| crystal | case | functional | remark | E$_{f}$ (q = +1) [eV] | E$_{f}$ (q = -1) [eV] |
|---|---|---|---|---|---|
| substitutional F on the O site in amorphous In-Zn-O (In:Zn = 1:2) | at an O site originally bonded to Zn at 1.96 Å, Zn at 2.03 Å, In at 2.06 Å, In at 2.46 Å, Fermi level at the conduction band minimum, against ½F2 and ½O2 | HISS | a learned potential made the glass; not checked against measurements; one site in one model | -1.31 | -0.32 |